First-principles data

gas-phase ligand-exchange reaction MoOF4 + Al(CH3)3 → MoO(CH3)F3 + Al(CH3)2F
functional: PBE0-D3(BJ)//ωB97X-D3(BJ)
remark: not checked against measurements
reaction enthalpy at 298 K: -78.9 kJ/mol

gas-phase reaction SiMe3(NHiPr) → SiHMe3 + HN=CMe2
functional: ωB97M-V//PBE0-D3(BJ)
remark: not checked against measurements
reaction enthalpy at 298 K: 136.6 kJ/mol
Gibbs energy of reaction at 298 K and 1 bar: 88 kJ/mol
Gibbs energy of reaction at 500 K and 1 bar: 53 kJ/mol
Gibbs energy of reaction at 700 K and 1 bar: 19 kJ/mol